Simulation summary

Q: What does DFT-r2SCAN give for Sr6FeN5 [P6_3/mcm, #193]?
A: The valence-band hole effective mass within the ab plane is 3.9 mₑ.

Task: estimate the r2SCAN+rVV10 shifted to the HSE06 gap result for AgCd2AlSe4 [I-42m, #121].
Answer: calculated absorption onset relative to the band gap 0.13 eV, photon energy at which the direct absorption coefficient reaches 10 μm⁻¹ 3.33 eV, α at 589 nm (direct transitions only) 2.6 per μm and ideal solar cell efficiency η (thickness L = 0.5 μm, direct absorption) 22.4 %

Task: estimate the DFT-r2SCAN result for Cu4CdZnSn2S8 [P-42m].
Answer: non-SOC r2SCAN band gap 0.31 eV

Task: estimate the DFT-r2SCAN result for LaPd3Si [P4mm, #99].
Answer: average Bader volume of La 20.8 Å^3, average Bader volume of Pd 20.1 Å^3 and average Bader volume of Si 12.9 Å^3